At the RPBE level, Hf substituting for Al in C16 copper dialuminide (remark: not checked against measurements) shows a lowest principal value of the elastic dipole (positive if it expands the crystal) of -0.4 eV, a middle principal value of the elastic dipole (positive if it expands the crystal) of 3.0 eV and a highest principal value of the elastic dipole (positive if it expands the crystal) of 6.6 eV.

At the HSE06 level, a substitutional Os impurity in carbon in #227 (charge-state-specific ground-state geometry) shows a lowest principal value of the elastic dipole (positive if it expands the crystal) (charge +1, Fermi level at the valence band top) of 37.9 eV, a middle principal value of the elastic dipole (positive if it expands the crystal) (charge +1, Fermi level at the valence band top) of 37.9 eV and a highest principal value of the elastic dipole (positive if it expands the crystal) (charge +1, Fermi level at the valence band top) of 44.6 eV.

At the HSEsol level, a F–Li defect pair (F$_{\mathrm{O}}$–Li$_{\mathrm{Zn}}$) in IGZO in #10 (cation-ordered cell, minimum-energy defect configuration for every charge state) (remark: not checked against measurements) shows a lowest principal value of the elastic dipole (positive if it expands the crystal) (charge 0) of -3.6 eV, a middle principal value of the elastic dipole (positive if it expands the crystal) (charge 0) of -0.5 eV and a highest principal value of the elastic dipole (positive if it expands the crystal) (charge 0) of -0.3 eV.

At the PBEsol level, an interstitial In atom in alpha-aluminum oxide (lowest-energy state along the hop path) (remark: a rival form or path lies close; not checked against measurements) shows a lowest principal value of the elastic dipole (positive if it expands the crystal) (charge +1, Fermi level at the valence band top) of 35.4 eV, a middle principal value of the elastic dipole (positive if it expands the crystal) (charge +1, Fermi level at the valence band top) of 39.2 eV and a highest principal value of the elastic dipole (positive if it expands the crystal) (charge +1, Fermi level at the valence band top) of 52.3 eV.

According to DD-r²SCAN, a Cl–N defect pair (Cl$_{\mathrm{O}}$–N$_{\mathrm{O}}$) in beta-gallium(III) oxide (charge-state-specific ground-state geometry) (remark: the supercell may bias an open shell's anisotropy; not checked against measurements) has a lowest principal value of the elastic dipole (positive if it expands the crystal) (charge +1, Fermi level at the valence band top) of 12.4 eV, a middle principal value of the elastic dipole (positive if it expands the crystal) (charge +1, Fermi level at the valence band top) of 15.7 eV and a highest principal value of the elastic dipole (positive if it expands the crystal) (charge +1, Fermi level at the valence band top) of 17.1 eV.

At the HSE06 level, a C–vacancy defect pair (C$_{\mathrm{O}}$–V$_{\mathrm{O}}$) in A-type lanthana (lowest-energy state along the hop path) (remark: a rival form or path lies close; not checked against measurements) shows a lowest principal value of the elastic dipole (positive if it expands the crystal) (charge 0) of 3.9 eV, a middle principal value of the elastic dipole (positive if it expands the crystal) (charge 0) of 7.6 eV and a highest principal value of the elastic dipole (positive if it expands the crystal) (charge 0) of 8.5 eV.

According to r2SCAN, an O–H defect pair (O$_{\mathrm{As}}$–H$_{\mathrm{i}}$) in gallium arsenide (charge-state-specific ground-state geometry) has a lowest principal value of the elastic dipole (positive if it expands the crystal) (charge +2, Fermi level at the valence band top) of -0.6 eV, a middle principal value of the elastic dipole (positive if it expands the crystal) (charge +2, Fermi level at the valence band top) of 6.5 eV and a highest principal value of the elastic dipole (positive if it expands the crystal) (charge +2, Fermi level at the valence band top) of 7.5 eV.

According to HSE06, a F–H defect pair (F$_{\mathrm{i}}$–H$_{\mathrm{i}}$) in silicon (charge-state-specific ground-state geometry) has a lowest principal value of the elastic dipole (positive if it expands the crystal) (charge 0) of 5.6 eV, a middle principal value of the elastic dipole (positive if it expands the crystal) (charge 0) of 5.6 eV and a highest principal value of the elastic dipole (positive if it expands the crystal) (charge 0) of 16.7 eV.

At the r2SCAN level, a Si–vacancy defect pair (Si$_{\mathrm{In}}$–V$_{\mathrm{In}}$) in indium phosphide (lowest-energy state along the hop path) (remark: this method missed its lab check) shows a lowest principal value of the elastic dipole (positive if it expands the crystal) (charge -2, Fermi level at the valence band top) of -17.3 eV, a middle principal value of the elastic dipole (positive if it expands the crystal) (charge -2, Fermi level at the valence band top) of -16.6 eV and a highest principal value of the elastic dipole (positive if it expands the crystal) (charge -2, Fermi level at the valence band top) of -14.0 eV.

At the HSE06 level, a Si–F defect pair (Si$_{\mathrm{Hf}}$–F$_{\mathrm{i}}$) in m-hafnia (charge-state-specific ground-state geometry) (remark: not checked against measurements) shows a lowest principal value of the elastic dipole (positive if it expands the crystal) (charge -1, Fermi level at the valence band top) of 14.4 eV, a middle principal value of the elastic dipole (positive if it expands the crystal) (charge -1, Fermi level at the valence band top) of 20.6 eV and a highest principal value of the elastic dipole (positive if it expands the crystal) (charge -1, Fermi level at the valence band top) of 21.1 eV.

At the r2SCAN level, Cu substituting for In in bixbyite indium(III) oxide (charge-state-specific ground-state geometry) (remark: the supercell may bias an open shell's anisotropy; not checked against measurements) shows a lowest principal value of the elastic dipole (positive if it expands the crystal) (charge 0) of -9.3 eV, a middle principal value of the elastic dipole (positive if it expands the crystal) (charge 0) of -9.3 eV and a highest principal value of the elastic dipole (positive if it expands the crystal) (charge 0) of -7.8 eV.

According to HSE06, Zr substituting for Sc in bixbyite scandia (charge-state-specific ground-state geometry) (remark: not checked against measurements) has a lowest principal value of the elastic dipole (positive if it expands the crystal) (charge +1, Fermi level at the valence band top) of 1.7 eV, a middle principal value of the elastic dipole (positive if it expands the crystal) (charge +1, Fermi level at the valence band top) of 2.0 eV and a highest principal value of the elastic dipole (positive if it expands the crystal) (charge +1, Fermi level at the valence band top) of 2.1 eV.

At the HSE06 level, Mo on Ga's site in wurtzite GaN in P63mc (in its lowest form at each charge) (remark: not checked against measurements) shows a lowest principal value of the elastic dipole (positive if it expands the crystal) (charge +1, Fermi level at the valence band top) of 2.2 eV, a middle principal value of the elastic dipole (positive if it expands the crystal) (charge +1, Fermi level at the valence band top) of 7.7 eV and a highest principal value of the elastic dipole (positive if it expands the crystal) (charge +1, Fermi level at the valence band top) of 7.7 eV.

At the HSE06 level, a Ge–vacancy defect pair (Ge$_{\mathrm{Al}}$–V$_{\mathrm{N}}$) in aluminum nitride (charge-state-specific ground-state geometry) (remark: not checked against measurements) shows a lowest principal value of the elastic dipole (positive if it expands the crystal) (charge +1, Fermi level at the valence band top) of -5.1 eV, a middle principal value of the elastic dipole (positive if it expands the crystal) (charge +1, Fermi level at the valence band top) of 0.4 eV and a highest principal value of the elastic dipole (positive if it expands the crystal) (charge +1, Fermi level at the valence band top) of 7.4 eV.

At the HSE06 level, Sr substituting for Zr in monoclinic zirconium dioxide in #14 (charge-state-specific ground-state geometry) (remark: not checked against measurements) shows a lowest principal value of the elastic dipole (positive if it expands the crystal) (charge -2, Fermi level at the valence band top) of 10.6 eV, a middle principal value of the elastic dipole (positive if it expands the crystal) (charge -2, Fermi level at the valence band top) of 18.0 eV and a highest principal value of the elastic dipole (positive if it expands the crystal) (charge -2, Fermi level at the valence band top) of 25.4 eV.

At the PBEsol level, Ru substituting for Ti in C54 titanium disilicide (remark: not checked against measurements) shows a lowest principal value of the elastic dipole (positive if it expands the crystal) of -6.1 eV, a middle principal value of the elastic dipole (positive if it expands the crystal) of -5.0 eV and a highest principal value of the elastic dipole (positive if it expands the crystal) of -4.6 eV.

At the HSE06 level, an interstitial B atom in 4H-silicon carbide (lowest-energy state along the hop path) (remark: a rival form or path lies close; not checked against measurements) shows a lowest principal value of the elastic dipole (positive if it expands the crystal) (charge +3, Fermi level at the valence band top) of -7.0 eV, a middle principal value of the elastic dipole (positive if it expands the crystal) (charge +3, Fermi level at the valence band top) of 6.5 eV and a highest principal value of the elastic dipole (positive if it expands the crystal) (charge +3, Fermi level at the valence band top) of 6.5 eV.

At the PBEsol level, an interstitial K atom in ordered Hf$_{0.5}$Zr$_{0.5}$O$_2$ in #7 (atomically ordered alloy, minimum-energy site along the migration pathway) (remark: a rival form or path lies close; not checked against measurements) shows a lowest principal value of the elastic dipole (positive if it expands the crystal) (charge +1, Fermi level at the valence band top) of 14.3 eV, a middle principal value of the elastic dipole (positive if it expands the crystal) (charge +1, Fermi level at the valence band top) of 24.5 eV and a highest principal value of the elastic dipole (positive if it expands the crystal) (charge +1, Fermi level at the valence band top) of 31.6 eV.

According to DD-r²SCAN, an oxygen divacancy (V$_{\mathrm{O}}$–V$_{\mathrm{O}}$) in rutile germania (charge-state-specific ground-state geometry) (remark: not checked against measurements) has a lowest principal value of the elastic dipole (positive if it expands the crystal) (charge +2, Fermi level at the valence band top) of -9.6 eV, a middle principal value of the elastic dipole (positive if it expands the crystal) (charge +2, Fermi level at the valence band top) of 1.7 eV and a highest principal value of the elastic dipole (positive if it expands the crystal) (charge +2, Fermi level at the valence band top) of 14.9 eV.

According to HSE06, Zn substituting for Si in sinoite (disilicon dinitride oxide) (charge-state-specific ground-state geometry) (remark: the supercell may bias an open shell's anisotropy; not checked against measurements) has a lowest principal value of the elastic dipole (positive if it expands the crystal) (charge -1, Fermi level at the valence band top) of 5.6 eV, a middle principal value of the elastic dipole (positive if it expands the crystal) (charge -1, Fermi level at the valence band top) of 12.7 eV and a highest principal value of the elastic dipole (positive if it expands the crystal) (charge -1, Fermi level at the valence band top) of 14.3 eV.

At the HSE06 level, a F–P defect pair (F$_{\mathrm{O}}$–P$_{\mathrm{Si}}$) in quartz (silica) in #154 (charge-state-specific ground-state geometry) (remark: not checked against measurements) shows a lowest principal value of the elastic dipole (positive if it expands the crystal) (charge 0) of -1.2 eV, a middle principal value of the elastic dipole (positive if it expands the crystal) (charge 0) of 2.0 eV and a highest principal value of the elastic dipole (positive if it expands the crystal) (charge 0) of 9.1 eV.

At the HSE06 level, interstitial F next to interstitial H in zinc-blende SiGe in F-43m (an ordered alloy, in its lowest form at each charge) (remark: not checked against measurements) shows a lowest principal value of the elastic dipole (positive if it expands the crystal) (charge 0) of 8.2 eV, a middle principal value of the elastic dipole (positive if it expands the crystal) (charge 0) of 8.2 eV and a highest principal value of the elastic dipole (positive if it expands the crystal) (charge 0) of 11.2 eV.

According to r2SCAN, interstitial H in hcp Ru in P63/mmc (in the lowest form on its migration path) (remark: the same calculation in PBEsol missed its lab check) has a lowest principal value of the elastic dipole (positive if it expands the crystal) of 4.6 eV, a middle principal value of the elastic dipole (positive if it expands the crystal) of 4.6 eV and a highest principal value of the elastic dipole (positive if it expands the crystal) of 4.7 eV.

According to RPBE, Cu on Co's site in hcp Co in P63/mmc (remark: this method missed its lab check) has a lowest principal value of the elastic dipole (positive if it expands the crystal) of 1.3 eV, a middle principal value of the elastic dipole (positive if it expands the crystal) of 1.3 eV and a highest principal value of the elastic dipole (positive if it expands the crystal) of 1.5 eV.

At the HSE06 level, a Si–H defect pair (Si$_{\mathrm{In}}$–H$_{\mathrm{i}}$) in CuAu-type In$_{0.5}$Ga$_{0.5}$As (chemically ordered alloy, most stable configuration at every charge state) (remark: the pair may not be bound; not checked against measurements) shows a lowest principal value of the elastic dipole (positive if it expands the crystal) (charge +2, Fermi level at the valence band top) of -3.9 eV, a middle principal value of the elastic dipole (positive if it expands the crystal) (charge +2, Fermi level at the valence band top) of 1.7 eV and a highest principal value of the elastic dipole (positive if it expands the crystal) (charge +2, Fermi level at the valence band top) of 6.1 eV.

According to HSE06, a Cu–F defect pair (Cu$_{\mathrm{Zn}}$–F$_{\mathrm{O}}$) in zinc oxide (charge-state-specific ground-state geometry) (remark: not checked against measurements) has a lowest principal value of the elastic dipole (positive if it expands the crystal) (charge 0) of 3.7 eV, a middle principal value of the elastic dipole (positive if it expands the crystal) (charge 0) of 6.1 eV and a highest principal value of the elastic dipole (positive if it expands the crystal) (charge 0) of 6.2 eV.

According to HSE06, a C–H defect pair (C$_{\mathrm{Si}}$–H$_{\mathrm{i}}$) in β-silicon nitride in #176 (charge-state-specific ground-state geometry) (remark: not checked against measurements) has a lowest principal value of the elastic dipole (positive if it expands the crystal) (charge -3, Fermi level at the valence band top) of -4.4 eV, a middle principal value of the elastic dipole (positive if it expands the crystal) (charge -3, Fermi level at the valence band top) of 9.9 eV and a highest principal value of the elastic dipole (positive if it expands the crystal) (charge -3, Fermi level at the valence band top) of 19.8 eV.

According to PBEsol, an interstitial Ge atom in magnesium oxide (lowest-energy state along the hop path) (remark: not checked against measurements) has a lowest principal value of the elastic dipole (positive if it expands the crystal) (charge +2, Fermi level at the valence band top) of 26.9 eV, a middle principal value of the elastic dipole (positive if it expands the crystal) (charge +2, Fermi level at the valence band top) of 26.9 eV and a highest principal value of the elastic dipole (positive if it expands the crystal) (charge +2, Fermi level at the valence band top) of 37.7 eV.

According to r2SCAN, an interstitial Cu atom in tetragonal rutile tin dioxide (lowest-energy state along the hop path) (remark: the supercell may bias an open shell's anisotropy; not checked against measurements) has a lowest principal value of the elastic dipole (positive if it expands the crystal) (charge +2, Fermi level at the valence band top) of 6.2 eV, a middle principal value of the elastic dipole (positive if it expands the crystal) (charge +2, Fermi level at the valence band top) of 9.8 eV and a highest principal value of the elastic dipole (positive if it expands the crystal) (charge +2, Fermi level at the valence band top) of 14.1 eV.